First-principles data

| compound | space group | case | theory | remark | result | measured |
|---|---|---|---|---|---|---|
| La2O2Se | P-3m1 | temperature: 300 | Boltzmann equation in r2SCAN | - | mean lattice thermal conductivity at 300 K by the Boltzmann equation in r2SCAN 9.93 W/(m K); lattice thermal conductivity in r2SCAN at 300 K in the worst direction 8.55 W/(m K); ratio of the best direction's lattice thermal conductivity to the worst's at 300 K by the Boltzmann equation in r2SCAN 1.24; mean width of the phonons, as a share of their frequency, at 300 K by the Boltzmann equation in r2SCAN 1.73 %; share of the lattice thermal conductivity that is tunnelling between modes at 300 K by the Boltzmann equation in r2SCAN 1.26 % | - |
| monoclinic Bi$_{3}$InTa$_{4}$O$_{16}$ | #3 | - | r²SCAN | - | bulk modulus 99 GPa | - |
| Co4Ga3Ge | Im-3m | u: 3.0, double counting: fixed, bands: r2scan, kelvin: 600, wavelength: 5000 | r2SCAN+DMFT at 600 K with U = 3 eV and a fixed double counting | - | paramagnet's gap in DMFT's optics 0.0 eV; reflectance at 5000 nm by DMFT 92 %; absorption coefficient at 5000 nm by DMFT 38.5 per μm; weight of the conductivity under 0.5 eV by DMFT, as a share of the bands' 91 %; solar absorptance of a metal's flat surface by DMFT 46 %; daylight transmittance of a metal's 10 nm film by DMFT 32 % | - |
| tetragonal CdMnAl$_{4}$Se$_{8}$ | #81 | - | Boltzmann equation in r2SCAN+rVV10 | - | share of the lattice thermal conductivity that is tunnelling between modes at 300 K by the Boltzmann equation in r2SCAN 2.00 %; mean width of the phonons, as a share of their frequency, at 300 K by the Boltzmann equation in r2SCAN 0.90 % | - |
| Fe2TiSi | Fm-3m | - | first-order quasi-harmonic phonons in HSE06 (with r2SCAN's k-mesh correction) | - | volume at 300 K with vibrations by HSE06 11.19 Å³ per atom; share of the positive part of the expansion at 300 K that modes with a negative Grüneisen parameter cancel, by HSE06 0.00 % | - |
| orthorhombic MgVO$_{3}$ | #63 | temperature: 300, mass of: Mg, mass: 50.9 | Boltzmann equation in r2SCAN+U, with Mg's mass set to 50.9 | without scattering by spins | lattice thermal conductivity along b at 300 K by the Boltzmann equation in r2SCAN+U, with one element's mass changed 9.31 W/(m K); lattice thermal conductivity along c at 300 K by the Boltzmann equation in r2SCAN+U, with one element's mass changed 12.46 W/(m K) | - |
| wolframite indium orthotantalate | - | - | G0W0 with the Bethe-Salpeter equation (from r2SCAN) | estimated for the indirect exciton, with the direct one at 5.34 eV | computed optical gap by G0W0 and the Bethe-Salpeter equation 5.13 eV | - |
| CuPt-ordered InSb$_{0.5}$As$_{0.5}$ | #160 | - | r2SCAN+rVV10 | - | density 5.64 g/cm³; energy above competing phases 27 meV/atom; cohesive energy 3.04 eV/atom; states at Fermi level 0.01 per eV per atom | - |
| Ruddlesden-Popper SrSm$_{2}$Al$_{2}$O$_{7}$ | - | - | r2SCAN0 | - | volume 11.2 Å³ per atom | - |
| monoclinic LaAu$_{11}$Al | #12 | - | r²SCAN | - | energy of formation -0.33 eV per atom | - |
| orthorhombic MgZn$_{2}$Te$_{3}$ | #44 | - | Slack's formula on r2SCAN+rVV10's elastic constants | - | lattice thermal conductivity at 300 K by Slack's formula 2.3 W/(m K) | - |
| rhombohedral Au$_{2}$HgIn$_{2}$Sn | #160 | - | isotropic Eliashberg theory in r2SCAN | - | superconducting temperature by isotropic Eliashberg theory 0.9 K | - |
| LN-type zinc metatitanate | - | - | r²SCAN | - | energy of formation -2.64 eV per atom | ZnTiO3 (R-3): formation enthalpy -309.1 kcal/mol (298 K) |
| Li2In5 | P4/mbm | (110) surface | r²SCAN | - | work function 3.89 eV | - |
| TbFeO3 | Pnma | (121) surface | r2SCAN+U | - | surface energy 1.37 J/m² | - |
| orthorhombic RuGa$_{2}$ | #70 | - | r²SCAN | - | density 9.51 g/cm³; energy above competing phases -66 meV/atom; cohesive energy 4.43 eV/atom | - |
| triclinic LaVN$_{3}$ | #1 | - | r²SCAN | - | volume 12.9 Å³ per atom | - |
| rhombohedral ZnGaPS | #160 | - | r2SCAN+rVV10 | - | density 4.16 g/cm³; energy above competing phases 22 meV/atom; cohesive energy 3.55 eV/atom | - |
| orthorhombic Pd$_{6}$Se | #62 | - | r2SCAN+rVV10 | - | net moment 0.00 μB per atom | - |
| tetragonal BaCdSbF | #129 | - | r²SCAN | - | lattice thermal conductivity along a at 300 K by the Boltzmann equation in r2SCAN 2.46 W/(m K); lattice thermal conductivity along b at 300 K by the Boltzmann equation in r2SCAN 2.46 W/(m K); lattice thermal conductivity along c at 300 K by the Boltzmann equation in r2SCAN 1.52 W/(m K); free path beyond which half of the heat is carried at 300 K by the Boltzmann equation in r2SCAN 28.8 nm; mean lattice thermal conductivity with one isotope of each element at 300 K by the Boltzmann equation in r2SCAN 2.15 W/(m K); share of the heat-carrying phonons' scattering that is by four-phonon collisions at 300 K by the Boltzmann equation in r2SCAN 9.0 % | - |
| orthorhombic Nb$_{2}$Sb$_{24}$O$_{41}$ | #16 | - | r²SCAN | - | net moment 0.00 μB per atom | - |
| cubic aluminium antimonide (AlSb) | #216 | (211) slab | r2SCAN+rVV10 | may be polar | surface energy 1.02 J/m² | - |
| rhombohedral Ba$_{3}$Lu$_{2}$In$_{2}$O$_{9}$ | #155 | - | r²SCAN | - | net moment 0.00 μB per atom | - |
| CuGaTeS | Cc | - | HSE | - | computed band gap 1.63 eV | - |
| delafossite copper scandium oxide | #166 | - | AMSET (on r2SCAN's bands) | - | mobility of electrons in the photodiode 74.3 cm²/(V s); mobility of holes in the photodiode 11.9 cm²/(V s) | - |
| MgBeS2 | I-42d | - | r2SCAN+rVV10 | - | shear modulus 36 GPa; Young's modulus 92 GPa | - |
| orthorhombic TiSnO$_{4}$ | #65 | - | evGW0 | - | computed band gap 4.07 eV | - |
| orthorhombic LaPdSiH | #44 | nonmagnetic calculation | r²SCAN | - | density 6.52 g/cm³; cohesive energy 4.55 eV/atom; states at Fermi level 0.493 per eV per atom | - |
| tetragonal AgGa$_{2}$AsSe$_{2}$ | #119 | - | AMSET without the carriers' screening of phonons (r2SCAN's bands fitted to HSE06's, with spin-orbit coupling) | - | mobility of electrons at 600 K by AMSET 408 cm²/(V s); peak power factor with electrons at 600 K by AMSET 7.1 μW/(cm K²); Seebeck coefficient with 10¹⁹ electrons per cm³ at 600 K by AMSET -130 μV/K; peak figure of merit with electrons at 600 K for an assumed lattice 0.34; mobility of electrons at 600 K by AMSET along the second-best axis 457 cm²/(V s); rate at which polar phonons scatter electrons in the pure crystal at 600 K 35.2 per ps | - |
| beta-calcium tetraborate | - | temperature: 300, mass of: Ca, mass: 200.6 | Boltzmann equation in r2SCAN, with Ca's mass set to 200.6 | - | mean lattice thermal conductivity at 300 K by the Boltzmann equation in r2SCAN, with one element's mass changed 9.25 W/(m K); lattice thermal conductivity in its best direction at 300 K by the Boltzmann equation in r2SCAN, with one element's mass changed 10.46 W/(m K); lattice thermal conductivity in its worst direction at 300 K by the Boltzmann equation in r2SCAN, with one element's mass changed 7.00 W/(m K); ratio of the best direction's lattice thermal conductivity to the worst's at 300 K by the Boltzmann equation in r2SCAN, with one element's mass changed 1.50; mean lattice thermal conductivity with one isotope of each element at 300 K by the Boltzmann equation in r2SCAN, with one element's mass changed 9.74 W/(m K); mean width of the phonons, as a share of their frequency, at 300 K by the Boltzmann equation in r2SCAN, with one element's mass changed 0.90 % | - |
| chalcopyrite MgSnAs$_{2}$ | - | - | G0W0@HSE06 with spin-orbit coupling | - | inversion energy by G0W0 (negative if inverted) 1.54 eV; margin of the class by G0W0 1.54 eV | - |
| triclinic Cu$_{2}$ZnGeTeS$_{3}$ | #1 | - | r2SCAN+rVV10 | - | bulk modulus 76 GPa | - |